DFT results

clean ruthenium (0001) surface, reaction Ru(EtCp)(dmpd) → C14H19Ru* + H* (by C-H scission; Ru(EtCp)(dmpd) = (2,4-dimethylpentadienyl)(ethylcyclopentadienyl)ruthenium) at a full inhibitor layer of (dimethylamino)trimethylsilane (bound by SiMe3(NMe2) → SiC5H14N* + ½ H2; 1.9 per nm²), less one molecule per cell,, simulation cell cross-section 1.57 nm² by r²SCAN+rVV10 (remark: not checked against measurements; an unconfirmed saddle) → transition-state energy (relative to the separated reactants) -1.39 eV, activation barrier (from the adsorbed state) 0.05 eV, shift of the transition-state energy by the inhibitor (inhibited less uninhibited surface, each at its best site) 0.27 eV
bare TiN(100), reaction Ru(EtCp)2 → C14H17Ru* + H* (by C-H scission, on the surface's metal atoms; Ru(EtCp)2 = bis(ethylcyclopentadienyl)ruthenium) at a full inhibitor layer of butyltrihydroxysilane (bound by Si(nBu)(OH)3 → SiC4H11O3* + ½ H2; 5.6 per nm²), 1.78 nm² cell by rev-vdW-DF2//r²SCAN+rVV10 (remark: not checked against measurements; a surface atom is drawn up, over an unknown barrier; from a constrained structure, not a true saddle) → transition-state energy (relative to the separated reactants) 8.58 eV, shift of the transition-state energy by the inhibitor (inhibited less uninhibited surface, each at its best site) 8.10 eV
methylated a-SiO$_2$ representing SiOCH, with surface densities of 2.8 nm⁻² for Si-CH$_3$ and 1.4 nm⁻² for OH, reaction O-H* + Ru(EtCp)2 → O-Ru(EtCp)* + EtCpH (Ru(EtCp)2 = bis(ethylcyclopentadienyl)ruthenium) at a full inhibitor layer of bis(dimethylamino)dimethylsilane (bound by SiMe2(NMe2)2 + H* → SiC4H12N* + C2H7N; 0.7 per nm²), simulation cell cross-section 1.45 nm² by optB88-vdW//r²SCAN+rVV10 (remark: not checked against measurements; an unconfirmed saddle; one patch of a glass that a learned potential made; the slab may have a lower form) → transition-state energy (relative to the separated reactants) 1.25 eV, activation barrier (from the adsorbed state) 2.28 eV, shift of the transition-state energy by the inhibitor (inhibited less uninhibited surface, each at its best site) 0.44 eV
clean tungsten (110) surface, reaction Ru(EtCp)2 → Ru(EtCp)* + EtCp* (Ru(EtCp)2 = bis(ethylcyclopentadienyl)ruthenium) at a full inhibitor layer of pyridine (bound by pyridine → C5H4N* + ½ H2; 4.7 per nm²), less one molecule per cell,, simulation cell cross-section 1.48 nm² by r²SCAN+rVV10 (remark: not checked against measurements; a spectator ligand has slipped on or left its metal; from a constrained structure, not a true saddle; the inhibitors move aside, over an unknown barrier; the true top may be higher) → transition-state energy (relative to the separated reactants) 1.44 eV, activation barrier (from the adsorbed state) 2.75 eV, shift of the transition-state energy by the inhibitor (inhibited less uninhibited surface, each at its best site) 4.86 eV